Computed values

compound  space group  system  method  remark  result
Al<sub>3</sub>Sc  Pm-3m  brittle cleavage parallel to the (111) crystallographic plane, L12 structure, cut between atomic planes 2.36 Å apart, with Al and Sc outermost on both sides  r²SCAN  -  rigid decohesion energy at an opening of 0.15 Å 0.073 J m⁻²; rigid decohesion energy at an opening of 0.3 Å 0.263 J m⁻²; rigid decohesion energy at an opening of 0.45 Å 0.517 J m⁻²; rigid decohesion energy at an opening of 0.6 Å 0.799 J m⁻²; rigid decohesion energy at an opening of 0.8 Å 1.172 J m⁻²; rigid decohesion energy at an opening of 1.05 Å 1.588 J m⁻²
bare Mo(110)  -  surface Mo atom (bonded to H and 10 Mo, and to C of the adsorbate; level with the adsorbate-free surface's top heavy atom) beside intact adsorbed butanal, coverage 0.89 per nm²  r2SCAN ΔSCF on r2SCAN+rVV10 geometries  its lab check passed, but had no case like this  Mo 3d5/2 BE (vs. E<sub>F</sub>, one-point calibration to experiment) 227.70 eV; Mo 3d5/2 BE shift from the substrate signal -0.19 eV; initial-state term of ΔE<sub>B</sub>(Mo 3d5/2) relative to the substrate line -0.07 eV; Mo 3d5/2 XPS shift due to final-state effects, measured from the substrate's own peak -0.12 eV
Ru(tmm) adsorbed on Ru/Si-terminated CsCl-type RuSi(110)  -  tmm: trimethylenemethane  rev-vdW-DF2  this method missed its lab check  formation energy, ΔE<sub>form</sub>, using solid Ru, CH<sub>4</sub> gas and H<sub>2</sub> gas as references 4.47 eV
Si(100)-(2×1) with H-Si-Si-H surface dimers (one H per dimer atom)  -  SiH3(NSi2H6) adsorbed, 1.18 nm² slab cell, gas phase at 10 Pa  transition-state theory on rev-vdW-DF2//r2SCAN+rVV10  not checked against measurements  base-10 logarithm of the equilibrium fractional coverage of the intact adsorbate at 250 °C, without reactions -9.4
AbbA BcA-stacked parallel PtSe<sub>2</sub>-on-GaSe heterobilayer  -  site letters run upward, cations lowercase and anions uppercase, layers constrained to equal in-plane lattice constants  LDA  not checked against measurements  vertical distance between the nearest atomic planes of adjacent layers 2.891 Å; change in electrostatic potential from the bottom vacuum to the top vacuum -290.4 mV; interlayer shear mode (SM) frequency for rigid layers 17.0 cm-1; interlayer breathing frequency ω<sub>LB</sub> in the rigid-layer model 25.8 cm-1
an extra Cl atom in amorphous TaN  -  in one cell, at the most stable site, with nearby atoms Ta 2.45, Ta 2.53, N 2.58, N 2.74, Ta 2.75, N 2.76, Ta 2.78 Å away, without zero-point energy  r²SCAN  not checked against measurements; a learned potential made the glass  dissolution energy per atom from gaseous Cl<sub>2</sub> at the most stable site -1.01 eV
surface step AlH<sub>2</sub>(N(CH<sub>3</sub>)<sub>3</sub>)* → AlH(N(CH<sub>3</sub>)<sub>3</sub>)* + H* on the Ni(111) surface  -  -  r2SCAN+rVV10//rev-vdW-DF2  this method puts whole depositions too far uphill  energy of reaction with all species adsorbed separately -0.12 eV
an N vacancy near the interface of Si3N4 on the polar faces of Al0.25Ga0.75N  -  2.3 Å into the amorphous Si3N4 from interface 2, the N face, (000-1), of Al0.25Ga0.75N against Si3N4, at a site bonded to 3 Si  HSE  one site in one model; the defect moves or rebonds away from this site; this method missed its lab check  A<sub>iso</sub>(29Si) of the atom with the highest spin population, q = 0 -814.8 MHz
amorphous 3:1:1 indium-gallium-zinc oxide  -  O atom (bonded to 3 In and 1 Ga; to 2 In and 1 Ga without the defect; 3.22 Å from the defect) at an O vacancy (charge 0; the missing O was bonded to 3 In and 1 Ga; nearest metals In at 1.7 Å, Ga at 1.7 Å, In at 2.6 Å, In at 2.8 Å and In at 3.5 Å)  r²SCAN  such values missed their lab check; a learned potential made the glass  ¹⁷O quadrupolar coupling constant C_Q -3.08 MHz; quadrupolar asymmetry 0.77
SiOCH, modeled as methylated amorphous SiO<sub>2</sub> with 2.8 Si-CH<sub>3</sub> and 1.4 OH per nm²  -  reaction O-H* + CoCp2 → O-Co(C5H5)* + CpH (CoCp2 = bis(cyclopentadienyl)cobalt) at a full inhibitor layer of bis(dimethylamino)dimethylsilane (bound by SiMe2(NMe2)2 + H* → SiC4H12N* + C2H7N; 0.7 per nm²), simulation cell cross-section 1.45 nm²  optB88-vdW//r2SCAN+rVV10  not checked against measurements; from a constrained structure, not a true saddle; one patch of a glass that a learned potential made; the slab may have a lower form  energy of the transition state with respect to the separated reactants 0.83 eV; activation energy from the adsorbed state 1.64 eV; ΔE<sub>TS</sub>, inhibited minus uninhibited surface, each at its best site 0.55 eV
BH<sub>2</sub>N(C(CH<sub>3</sub>)(NCH<sub>3</sub>))(CH<sub>3</sub>) on Rh(111)  -  -  optB88-vdW//rev-vdW-DF2  the same calculation in rev-vdW-DF2 missed its lab check on binding energies  Gibbs adsorption energy within the harmonic approximation at 200 °C and 10 Pa -1.22 eV; Gibbs adsorption energy within the harmonic approximation at 300 °C and 10 Pa -0.90 eV; Gibbs adsorption energy within the harmonic approximation at 400 °C and 10 Pa -0.59 eV
IrSi  Pnma  H trapped at a vacancy of Ir, H next to 1 Ir and 1 Si, including the vacancy's formation, H taken from H2 gas, removed Ir referred to the pure element  r2SCAN+rVV10 on rescaled r2SCAN geometries  not checked against measurements  dissolution energy neglecting zero-point vibrations 1.79 eV; solution energy E<sub>sol</sub> with r²SCAN ZPE 1.86 eV
hexagonal MoSi<sub>2</sub>(10-11) slab with a layer of Br adatoms on its Si-terminated surface  -  cell cross-section 1.07 nm^2  RPBE//rev-vdW-DF2  not checked against measurements  average formation energy per adsorbate at a coverage of 0.9 nm⁻², relative to gas-phase Br<sub>2</sub> -1.41 eV; average formation energy per adsorbate at a coverage of 2.8 nm⁻², relative to gas-phase Br<sub>2</sub> -1.29 eV; average formation energy per adsorbate at a coverage of 3.7 nm⁻², relative to gas-phase Br<sub>2</sub> -1.27 eV
the gas-phase dissociation GaMe(SiMe3)⁻ → Ga(SiMe3) + CH3⁻  -  -  ωB97M-V//ωB97X-D3(BJ)  not checked against measurements  dissociation energy at 0 K 2.85 eV
reactant complex of the gas-phase oxidative addition NbCp(CO)3 + Si2H6 → Nb(SiH3)2Cp(CO)3  -  S = 0  ωB97X-D3(BJ)  -  relative entropy at 298 K and 1 bar (vs. separated reactants) -165.0 J/(mol K); d(Nb–H) of the additional bond between the reactants 1.81 Å; MBO of the extra Nb–H bond between the two reactants 0.47; d(C–Si) of the additional bond between the reactants 2.63 Å; MBO of the extra C–Si bond between the two reactants 0.14; sum of Hirshfeld atomic charges Σq over the fragment from reactant 1 0.13 e
H<sub>2</sub>SO<sub>4</sub>-mediated Si–O bond hydrolysis in Si(OSiH<sub>3</sub>)(OH)<sub>2</sub>–OSiH<sub>3</sub> (SiO<sub>2</sub> cluster model) in water  -  explicit solvation by 3 extra waters, 1 molar etchant in preassociated form, associative channel  ωB97M-V/SMD//B3LYP-D4  this method missed its lab check  Gibbs free energy of the product complex relative to the separated reactants at 25 °C 41.3 kJ/mol
amorphous InGaZnO4 with 6.9 OH per nm²  -  O atom (in HMgO; bonded to H and Mg, and to Zn of the surface) of the adsorbed product of the step O-Mg(C5H5)* + H2O → O-Mg(OH)* + CpH (earlier: MgCp2 binds at O-H and loses Cp as CpH), coverage 0.86 per nm²  PBEsol ΔSCF on r2SCAN+rVV10 geometries  not checked against measurements; one small patch, and a learned potential made the glass; the surface is metastable, as it has a lower form; the product may have lower forms  O 1s BE shift from O with 2 bonded H neighbors in H<sub>2</sub>O vapor -3.80 eV
diamond-cubic Ge  Fd-3m  interstitial silicon, defect charge +2, carrier-phonon scattering not included  PBEsol (partly with r2SCAN force constants) + T-matrix and Boltzmann transport  the same calculation in r2SCAN missed its lab check on dopants that give free carriers; from a small supercell, whose images affect the defect strongly; the host's gap nearly or wholly closes in this functional  defect density threshold for 10% suppression of κ<sub>ph</sub> at T = 300 K 2.1e+19 cm⁻³; defect density threshold for 50% suppression of κ<sub>ph</sub> at T = 300 K 5.3e+20 cm⁻³
gas-phase dissociative ionization e⁻ + TaCl3(OEt) → TaCl2(OEt) + Cl⁺ + 2 e⁻  -  -  ωB97M-V//ωB97X-D3(BJ)  not checked against measurements; spin-contaminated  E<sub>th</sub> (thermochemical, 0 K) 17.21 eV
elementary step Ru(C<sub>2</sub>H<sub>4</sub>)* + * → Ru* + C<sub>2</sub>H<sub>4</sub>* on Ru(10-15)  -  -  harmonic transition-state theory on optB88-vdW//rev-vdW-DF2  the same calculation in rev-vdW-DF2 missed its lab check on barriers; no saddle was found on the path  base-10 logarithm of the forward reaction rate constant in s⁻¹ at 200 °C 11.4; base-10 logarithm of the forward reaction rate constant in s⁻¹ at 300 °C 11.8; base-10 logarithm of the forward reaction rate constant in s⁻¹ at 400 °C 12.1; log10 of the reverse rate coefficient in s⁻¹ per surface site at 300 °C, for unit coverages of the reacting species 11.0
amorphous Ga-Zn oxide (Ga:Zn = 1:5)  -  O atom (bonded to 5 Zn; 3.43 Å from the defect) at interstitial H (charge -1; as H on metal; nearest metals Ga at 1.6 Å, Zn at 2.0 Å, Zn at 2.8 Å, Zn at 2.9 Å and Zn at 3.1 Å)  r²SCAN  such values missed their lab check; a learned potential made the glass; usually not the lowest form at this charge; includes a lasting rearrangement of the glass; the sign means little, as η is near 1  ¹⁷O quadrupolar coupling constant C_Q 1.66 MHz; quadrupolar asymmetry 0.92
gas-phase dissociative electron attachment e⁻ + ZrCl3(NEt2) → ZrCl2(NEt2) + Cl⁻  -  -  B2GP-PLYP-D3(BJ)//ωB97X-D3(BJ)  not checked against measurements  E<sub>th</sub> (thermochemical, 0 K) 1.59 eV
gaseous SiOF2  -  name: difluorooxosilicon  binary-encounter-Bethe (BEB) theory on Hartree-Fock orbitals with an ωB97M-V threshold  not checked against measurements  200 eV total electron ionisation (EI) cross-section 5.03 Å²; 500 eV total electron ionisation (EI) cross-section 3.25 Å²; 1000 eV total electron ionisation (EI) cross-section 2.05 Å²
Si_ad on Si/Y-terminated YSi(001) (CrB type)  -  unreconstructed  RPBE  not checked against measurements; this ideal face wouldn't be stable in equilibrium  effective energy of formation at 300 °C with respect to the bulk stoichiometric crystal -0.11 eV